First-principles data

GFN1-xTB (tight binding) run on Mo3SnS8 (Imm2) (remark: doubtful: it relaxed to a cell whose proportions differ from the given one's by over 8%) finished: N(E) within ~0.4 eV of EF = 0.178 states/eV per atom
LDA run on Ag4GeSe2S2 (P-421m) finished: formation energy = -0.05 eV/atom
PBE run on Y₂Mn₂AlSb (yttrium manganese aluminum antimonide) (No. 38) finished: N(E) within ~0.2 eV of EF = 1.240 states/eV per atom, spin polarization near the Fermi level = -25.94 %, highest spin moment of any atom = 2.780 μB
HSE06@PBE run on Cs2TlBiBr6 (Fm-3m), -1.5% biaxial strain in the (001) plane finished: calculated Eg = 2.04 eV
LDA run on 1T-platinum diselenide (No. 164), -3% (0001) biaxial strain, out-of-plane dimension fixed finished: N(E) within ~0.2 eV of EF = 0.264 states/eV per atom, mean Fermi velocity ⟨vF⟩ = 5.049 10⁵ m/s
PBEsol run on FeCoPtNi (Pmmm), +1.6% biaxial strain in the (010) plane finished: N(E) within ~0.2 eV of EF = 0.737 states/eV per atom, mean Fermi velocity ⟨vF⟩ = 3.588 10⁵ m/s, spin polarization near the Fermi level = -42.48 %, highest spin moment of any atom = 2.860 μB, strain energy = 5.009 meV per atom, mean in-plane stress σ∥ (positive = tensile) = 4.080 GPa
PBEsol run on WMoS₄ (tungsten molybdenum sulfide), 2D sheet finished: VBM depth below vacuum = 5.85 eV
PW91 run on Mg2CdZnO4 (P4/mmm), -1% biaxial strain in the (100) plane finished: strain energy = 1.688 meV per atom, mean in-plane stress σ∥ (positive = tensile) = -2.518 GPa